Computed values

RuCp2 adsorbed on a free monolayer of MoS2, coverage 0.72 per nm², intact | r2SCAN+rVV10 | shortest nonbonded distance from C of the adsorbed species to S of the substrate surface: 3.40 angstrom